Computed values

crystal	system	theory	remark	quadrupole coupling C_Q of ¹¹⁵In [MHz]
InGaZnO$_{4}$ in a low-density amorphous state at 5.24 g/cm³	In atom (bonded to 5 O at 2.04 to 2.31 Å), pristine, quenched model 4	HSE06 on r²SCAN geometries	such values missed their lab check, which had only other elements; a learned potential made the glass	-398